Computed values

monoclinic AlNbO4, (110) face, 3.6 Å film | r²SCAN | CBM depth below vacuum 3.36 eV
Mg2HgS3 (space group Fdd2), Sb_Hg defect, 1 in 4 | r²SCAN | substitution energy E_sub 1.64 eV
Ba2Se3 (space group P-1), (001) face, 6.5 Å film | HSE | calculated lowest direct band-gap energy E_dir 2.813 eV
Sr4SnO6 (space group R-3c), H_i^0 defect, 44-atom cell, from the pure elements | optB88-vdW (remark: doubtful: it includes the strain energy of another functional's geometry) | E_f 1.87 eV